1. ScAsS(1 1 1) surface (P4/nmm, no. 129): r2SCAN specific surface energy 0.62 J m-2
2. Ge<sub>2</sub>IrO<sub>6</sub> (Cmmm, no. 65): r2SCAN E<sub>f</sub> -1.47 eV atom⁻¹